Within HSE, Ga6Al4P8SbAs in Pm (remark: doubtful: it includes the strain energy of another functional's geometry) is found to have a mixing enthalpy with respect to R3m Ga3Al2P4As and R3m Ga3Al2P4Sb of 0.918 meV/atom.